{"formula": "clean cobalt (0001) surface", "case": "reaction Hf(NMe2)4 → Hf(NMe2)3* + NMe2* (Hf(NMe2)4 = tetrakis(dimethylamido)hafnium) at a full inhibitor layer of ethanol (bound by EtOH → C2H5O* + ½ H2; 5.4 per nm²), less one molecule per cell,, 1.47 nm² surface unit cell", "xc": "r2SCAN+rVV10", "remark": "an unconfirmed saddle; the reference layer relaxed to a lower form", "transition-state Bader charge of the reacting Co atom [e]": 0.22, "transition-state Bader charge of the reacting Hf atom [e]": 2.34, "transition-state Bader charge of the reacting N atom [e]": -1.12}
{"formula": "OH-covered wurtzite CoO(0001) (5.7 bridging OH/nm²) as a model for the native oxide on Co", "case": "reaction Ru(EtCp)2 → C14H17Ru* + H* (by C-H scission; Ru(EtCp)2 = bis(ethylcyclopentadienyl)ruthenium) at a full inhibitor layer of aniline (bound by aniline + OH* → C6H6N* + H2O; 3.6 per nm²), 1.40 nm² surface unit cell", "xc": "r2SCAN+rVV10", "remark": "an unconfirmed saddle", "transition-state Bader charge of the reacting Co atom [e]": 1.19, "transition-state Bader charge of the reacting O atom [e]": -1.23, "transition-state Bader charge of the reacting C atom [e]": -0.40, "transition-state Bader charge of the reacting H atom [e]": 0.48}